Simulation summary

Formula & System & Functional & Remark & Result \\
\hline
the aqueous cleavage of the Ge-Ge bond of GeH2(OH)-GeH3 (a cluster model of germanium) by HF2⁻ & 3 further explicit waters, etchant at 1 mol/L, direct path with no adduct & ωB97M-V/SMD//B3LYP-D4 & this method missed its lab check; the vibrations don't confirm a saddle; ωB97M-V's barriers for Ge and SiGe are far above those from measured etch rates & free energy of activation ΔG_act (25 °C, max. rise from reactants or any prior minimum) 122.4 kJ/mol; log10 k (Eyring, per bond, k in s⁻¹, 25 °C, 1 M etchant) -8.6; Eyring log(k2/M⁻¹ s⁻¹) per bond at 25 °C and infinite dilution -8.6 \\
H3PO4 attack on a Sc(OH)2(H2O)-OSc(OH)2(H2O) cluster representing Sc2O3 with Sc–O bond rupture in aqueous medium & 3 added explicit waters, c(etchant) = 1 mol/L, via initial addition of the new group to the metal & ωB97M-V/SMD//B3LYP-D4 & this method missed its lab check; the metal has fewer neighbors than in many solids, so may react far more easily than its film; the metal may hold too few waters; ωB97M-V's barriers on metals are below measured ones; forms with a further bridge, which can be much lower, were left out & free energy of activation ΔG_act (25 °C, max. rise from reactants or any prior minimum) 57.2 kJ/mol; log10 k (Eyring, per bond, k in s⁻¹, 25 °C, 1 M etchant) 2.8 \\
the aqueous cleavage of the Zn-O bond of Zn(OH)(H2O)2-OZn(OH)(H2O)2 (a cluster model of an oxide of In, Ga, Zn or Sn, such as IGZO or ITO) by H2O2 (keeping its O-O bond) & 3 further explicit waters, etchant at 1 mol/L, a path on which the metal first binds the new group & ωB97M-V/SMD//B3LYP-D4 & this method missed its lab check; the metal has fewer neighbors than in many solids, so may react far more easily than its film; the metal may hold too few waters; ωB97M-V's barriers on metals are below measured ones; forms with a further bridge, which can be much lower, were left out & free energy of activation ΔG_act (25 °C, max. rise from reactants or any prior minimum) 28.2 kJ/mol; log10 k (Eyring, per bond, k in s⁻¹, 25 °C, 1 M etchant) 7.8 \\
HF attack on an In(OH)2(H2O)-PH2 cluster representing InP with In–P bond rupture in aqueous medium & microsolvated by 3 additional H2O, etchant at 1 M, associative route (new group binds the metal first), not the lowest identified & ωB97M-V/SMD//B3LYP-D4 & this method missed its lab check; the metal has fewer neighbors than in many solids, so may react far more easily than its film; the metal may hold too few waters; ωB97M-V's barriers on metals are below measured ones & free energy of activation ΔG_act (25 °C, max. rise from reactants or any prior minimum) 95.1 kJ/mol \\
aqueous Si(OH)F2-OSiH3 + HF2⁻ reaction (Si–O cleavage, SiO2 cluster model) & extra explicit waters: 6, etchant: 1 M, mechanism: associative, path: alternative to the lowest found & PBE0-D3(BJ)/SMD//B3LYP-D4 & this method missed its lab check & free energy of activation ΔG_act (25 °C, max. rise from reactants or any prior minimum) 36.4 kJ/mol \\
aqueous cleavage of the Si-O bond of Si(CH3)3-OSi(OH)3 (a cluster model of a silylated oxide or low-k film) by H3PO4 with H3O⁺ & explicit solvation by 3 extra waters, 1 molar etchant in preassociated form, direct channel, not via an adduct & LC-ωPBE-D3(BJ)/SMD//B3LYP-D4 & this method missed its lab check & free energy of activation ΔG_act (25 °C, max. rise from reactants or any prior minimum) 96.3 kJ/mol; common logarithm of the transition-state theory (TST) rate per bond per second with 1 molar pre-associated etchant at 25 °C -4.1 \\
aqueous oxidation of the Si-H bond of Si(SiH3)3-H (a cluster model of silicon) by H2O2 with F⁻ & 3 further explicit waters, etchant at 1 mol/L, its parts already together, a second alternative to the lowest path found, one-step oxidation & PBE0-D3(BJ)/SMD//B3LYP-D4 & this method missed its lab check & free energy of activation ΔG_act (25 °C, max. rise from reactants or any prior minimum) 120.9 kJ/mol \\
F⁻-induced Si–Si bond scission in the silicon model cluster Si(OH)3–SiH3 in water & extra explicit waters: 4, etchant: 1 M, mechanism: associative & DLPNO-CCSD(T)/CBS//B3LYP-D4 plus ωB97M-V/SMD solvation & this method missed its lab check & free energy of activation ΔG_act (25 °C, max. rise from reactants or any prior minimum) 49.9 kJ/mol; log10 k (Eyring, per bond, k in s⁻¹, 25 °C, 1 M etchant) 4.0 \\
Si-O bond-breaking reaction in wet etching of borosilicate glass (modeled as a SiF3-OB(OH)2 cluster) by aqueous OH⁻ & extra explicit waters: 3, etchant: 1 M, mechanism: associative & DLPNO-CCSD(T)/CBS//B3LYP-D4 plus ωB97M-V/SMD solvation & this method missed its lab check & free energy of activation ΔG_act (25 °C, max. rise from reactants or any prior minimum) 78.3 kJ/mol; log10 k (Eyring, per bond, k in s⁻¹, 25 °C, 1 M etchant) -0.9 \\
aqueous cleavage of the Si-N bond of Si(NH2)3-NH2 (a cluster model of silicon nitride) by water (helped by NH4⁺) & extra explicit waters: 3, etchant: 1 M, mechanism: associative & r2SCAN-D4/SMD//B3LYP-D4 & this method missed its lab check; ωB97M-V's Si-N barriers are far below those from measured etch rates & free energy of activation ΔG_act (25 °C, max. rise from reactants or any prior minimum) 36.1 kJ/mol; log10 k (Eyring, per bond, k in s⁻¹, 25 °C, 1 M etchant) 6.5 \\
the aqueous cleavage of the Si-C bond of Si(OH)2F-CH2SiH3 (a cluster model of SiC or SiCO) by acid hydrolysis with H3O⁺ & 3 further explicit waters, etchant at 1 mol/L, direct path with no adduct & r2SCAN-D4/SMD//B3LYP-D4 & this method missed its lab check; probably too high, as the hydronium must stay beside the bond & free energy of activation ΔG_act (25 °C, max. rise from reactants or any prior minimum) 160.5 kJ/mol; log10 k (Eyring, per bond, k in s⁻¹, 25 °C, 1 M etchant) -15.3 \\
aqueous cleavage of the Ge-O bond of Ge(OH)3-OSiH3 (a cluster model of SiGe's oxide) by NH2OH (by its O) & extra explicit waters: 3, etchant: 1 M, mechanism: associative & ωB97M-V/C-PCM//B3LYP-D4 & this method missed its lab check & free energy of activation ΔG_act (25 °C, max. rise from reactants or any prior minimum) 67.2 kJ/mol; log10 k (Eyring, per bond, k in s⁻¹, 25 °C, 1 M etchant) 1.0 \\